DFT results

Sr2PtSn2 (space group C2/m) was studied in r²SCAN, where its calculated energy gap equals 0.00 eV. triclinic ScKHBP2O9 (space group P-1) was studied in r²SCAN, where its mean Bader atomic volume of potassium equals 19.7 Å3, its mean Bader atomic volume of scandium equals 8.4 Å3, its mean Bader atomic volume of hydrogen equals 2.5 Å3, its mean Bader atomic volume of boron equals 1.1 Å3, its mean Bader atomic volume of phosphorus equals 2.7 Å3 and its mean Bader atomic volume of oxygen equals 15.8 Å3. NaScSi2O6 (space group C2/c) was studied in HSE06, where its calculated smallest valence-to-conduction band separation at the same k-point equals 7.24 eV and its calculated band gap with SOC equals 7.07 eV. tetragonal W2CsO6 (space group I41/amd) was studied in r2SCAN+U, where its main component Vzz of the EFG tensor at Cs equals -0.81 ×10²¹ V/m², its EFG asymmetry (Cs) equals 0.00, its size of the Cs NMR quadrupolar coupling CQ equals 0.067 MHz, its position of the highest-frequency peak in the cesium NQR spectrum equals 0.014 MHz, its main component Vzz of the EFG tensor at W equals -12.3 ×10²¹ V/m² and its EFG asymmetry (W) equals 0.31.